Calculated properties

| Compound | Symmetry | Case | Theory | Remark | Result |
|---|---|---|---|---|---|
| BaSr2Ti3O9 | P-3m1, no. 164 | ε_biax = +1% in the (0001) plane | r²SCAN | - | reciprocal of the direction-averaged inverse hole effective mass 1.196 m₀; strain energy 2.676 meV/atom; mean in-plane stress (negative in compression) 3.809 GPa |
| h-boron nitride | P63/mmc, no. 194 | - | rev-vdW-DF2 | doubtful | reciprocal of the direction-averaged inverse hole effective mass 0.981 m₀ |
| SnSi5C6 | P3m1, no. 156 | - | PBE+D3 | - | reciprocal of the direction-averaged inverse hole effective mass 0.617 m₀ |
| Mg4Se3Te | P3m1, no. 156 | - | WC | - | reciprocal of the direction-averaged inverse hole effective mass 0.496 m₀ |